BaPtSn3 (I4mm), Ga substituting for Sn (8-fold site), 1 in 15 by optB88-vdW → near-Fermi-level density of states (DOS, window half-width ≈ 0.4 eV) 0.361 states/eV per atom
InTi3 (Pm-3m), germanium replacing indium (Ge_In), site fraction 1/8 by r²SCAN → near-Fermi-level density of states (DOS, window half-width ≈ 0.4 eV) 1.229 states/eV per atom
Ta5Nb3C8 (R-3m), Hf substituting for Nb (site 2 of 2), 16.7% Hf by r²SCAN → near-Fermi-level density of states (DOS, window half-width ≈ 0.4 eV) 0.313 states/eV per atom
Zn2AuCaGe (I4mm), neutral germanium on the gold site (Ge_Au), 25-atom simulation cell by optB86b-vdW → near-Fermi-level density of states (DOS, window half-width ≈ 0.4 eV) 0.313 states/eV per atom